compound, case, theory, remark, result
P42/nmc tetragonal ZrO₂ containing 37.5% tin on the metal sites, "stress-free, one quasi-random Zr20Sn12O64 cell", r2SCAN, not checked against measurements, calculated band gap (counting any defect levels) 3.87 eV
"Pca2₁ ZrO₂ with 3.12% Ca on cation sites, compensated by vacancies on 1.56% of O sites", "clamped to the polar phase's (001) plane at -3% biaxial strain, in its own lowest orientation, one quasi-random Zr31CaO63 cell", PBEsol, not checked against measurements, calculated band gap (counting any defect levels) 3.56 eV
"polar orthorhombic (Pca21) ZrO2 with Ca on 3.12% of the cation sites, compensating vacancies on 1.56% of the O sites and uncompensated vacancies on 1.56% of the O sites", "stress-free, one quasi-random Zr31CaO62 cell", HSE06, not checked against measurements, calculated band gap (counting any defect levels) 2.33 eV
"monoclinic ZrO₂, space group P21/c, doped with bismuth (18.8% of cation sites) and containing 4.69% compensating oxygen vacancies", "stress-free, one quasi-random Zr26Bi6O61 cell", r2SCAN+rVV10, not checked against measurements, calculated band gap (counting any defect levels) 2.50 eV
"Ga₀.₇₅Sc₀.₂₅N in the flat-layer P6_3/mmc-type hexagonal structure (planarity imposed), 50% of cation sites occupied by Al", "stress-free, one quasi-random Al24Sc12Ga12N48 cell", r2SCAN, the same calculation in HSE06 missed its lab check, calculated band gap (counting any defect levels) 2.44 eV
"Pca2₁ ZrO₂ with 6.25% Lu on cation sites, compensated by vacancies on 1.56% of O sites", "stress-free, one quasi-random Zr30Lu2O63 cell, lowest unconstrained path found for polarization reversal in 32 formula units", HSE06 on r2SCAN+rVV10 geometries, -, calculated band gap (at the transition state) 5.33 eV
"In and La co-doped wurtzite AlN (8.33% and 8.33% of cation sites, respectively)", "stress-free, one quasi-random Al40In4La4N48 cell", HSE06, this method missed its lab check, calculated band gap (counting any defect levels) 3.51 eV
zinc blende GaN co-doped with 4.17% Zn and 2.08% Nb on the cation sites, "stress-free, one quasi-random Ga45Zn2NbN48 cell", HSE06 on r2SCAN+rVV10 geometries, this method missed its lab check, calculated band gap (counting any defect levels) 2.45 eV
"vacancy-compensated Mg-doped wurtzite Al₀.₆₇Sc₀.₃₃N (Mg on 6.25% of cation sites, vacancies on 2.08% of N sites)", "stress-free, one quasi-random Al29Sc16Mg3N47 cell, uniform polarization reversal through the layered hexagonal structure", HSE06 on r2SCAN+rVV10 geometries, -, calculated band gap (at the transition state) 1.24 eV
"Sr and Sn co-doped wurtzite GaN (25% and 25% of cation sites, respectively)", "stress-free, one quasi-random Ga24Sr12Sn12N48 cell, uniform polarization reversal through the layered hexagonal structure", HSE06 on r2SCAN+rVV10 geometries, "a structure has almost no gap, so the k-mesh may be too coarse; an electronic state is unsure", calculated band gap (at the transition state) 0.73 eV
cation-codoped polar orthorhombic Hf₀.₅Zr₀.₅O₂ containing Y (12.5% of cation sites) and Ta (12.5% of cation sites), "stress-free, one quasi-random Hf12Zr12Y4Ta4O64 cell, uniform polarization reversal through the tetragonal structure", HSE06 on r2SCAN+rVV10 geometries, -, calculated band gap (at the transition state) 5.43 eV
anatase-phase TiO₂ with 1 Ca substituted for Ti and 2 H inserted interstitially in a cell of 8 formula units, "lowest arrangement found, stress-free, space group P1", HSE06 on r2SCAN+rVV10 geometries, not checked against measurements, calculated band gap 3.82 eV
Pca2₁ HfO₂ with an uncompensated oxygen-vacancy concentration of 3.12% of the O sublattice, "stress-free, Hf32O62 cell, uniform polarization reversal with oxygen crossing the cation planes, through Pbcm", HSE06 on r2SCAN+rVV10 geometries, -, calculated band gap (at the transition state) 2.64 eV
"monoclinic Hf₀.₅Zr₀.₅O₂, space group P21/c, doped with aluminum (12.5% of cation sites) and containing 3.12% compensating oxygen vacancies", "clamped to the polar phase's (001) plane at +2% biaxial strain, in its own lowest orientation, one quasi-random Hf14Zr14Al4O62 cell", r2SCAN+rVV10, not checked against measurements, calculated band gap (counting any defect levels) 4.27 eV
layered hexagonal (held flat) GaN with Ti on 18.8% of the cation sites and compensating vacancies on 6.25% of the cation sites, "stress-free, one quasi-random Ga36Ti9N48 cell", HSE06 on r2SCAN+rVV10 geometries, this method missed its lab check, calculated band gap (counting any defect levels) 2.82 eV
oxygen-deficient Sc-doped rutile TiO₂ (2 Ti-site Sc and 1 O vacancy in 8 f.u.), "lowest arrangement found, (110) film clamped to the lattice of IrO2, space group Imm2", DD-PBE0 on r2SCAN+rVV10 geometries, not checked against measurements; for one orientation of the dopants, calculated band gap 4.08 eV